DFT results

Crystal  Symmetry  Case  Theory  Result
Hf3ZrTe4SSe3  Cm  -  r2SCAN+D3(BJ)  electronic DOS in a window of about ±0.4 eV centered on the Fermi energy 0.118 states/eV per atom; mixing energy relative to Hf3ZrS5Se3 and Hf3ZrTe5Se3 in the Cm structure 8.253 meV/atom
TiP-type ZrAs  -  neutral boron at an interstitial site, arsenic-rich, 32 atoms/cell  PET-MAD-S 1.6 (machine-learned potential)  formation energy 1.71 eV